Computed values

Ag at the coincidence interface of Ir(111) with O-terminated α-quartz SiO2(0001), one solute atom per 0.83 nm², matched at 13:4 surface cells, rotated by 13.9°, SiO2 strained by -0.4% and -0.4% by RPBE (remark: the same calculation in r2SCAN missed its lab check; an idealized interface, with no sites tried inside the SiO2; the partner has distorted; the fracture surfaces are metastable; the bare oxygen-rich face may have a lower form) → Rice-Wang change in the work of separation per solute atom (negative if embrittling) (solute on the Ir fracture surface) -0.03 eV